[rVV10] C₇H₄Br₂O (space group P2₁/m), (010) biaxial strain, ε = +1.5%: calculated minimum direct band gap = 2.077 eV